Simulation summary

1. LaNiGe3 [I4mm]: PBEsol V/N 18 Å³/atom
2. ordered Hf0.5Ti0.5O2 [Pnc2, #30], neutral missing O atom (next to 1 Hf and 2 Ti), 24-atom cell, from the pure elements: MS1 (remark: doubtful: it includes the strain energy of another functional's geometry) formation enthalpy 6.2 eV
3. NaBa2RuO6(110) surface [Fm-3m, #225], 5.8 Å film: r2SCAN+rVV10 maximum local spin moment 0.515 μ_B
4. Po [Pm-3m], (001) surface, 9.9 Å film: r2SCAN+SOC (remark: doubtful: it includes the strain energy of another functional's geometry) surface formation energy 0.2 J/m^2
5. Ir8Al7Co [Fd-3m], far pair: HSE06 density of states within about 0.4 eV of the Fermi energy 0.091 states/eV per atom, spin polarisation near the Fermi level 7.45 %, cell spin magnetic moment 5.495 μ_B, maximum local spin moment 2.387 μ_B
6. ordered Ga0.125Al0.875P0.5As0.5 [P1, #1], neutral Ga on the As site (site 1 of 4), 32-atom cell: r2SCAN (remark: doubtful: the moment doesn't fit the electron count, so bands are partly filled on this k-mesh) theoretical widest gap in the density of states around E_F 0.423 eV, theoretical E_LUMO − E_HOMO 0.000 eV
7. CsNaZnS2(001) surface [C2/c, #15], 8.2 Å film: r2SCAN E_vac − E_CBM 1.9 eV
8. HfAgZn, thin (11-20)-oriented layer, about 9 Å thick: r2SCAN vacuum work function 4.6 eV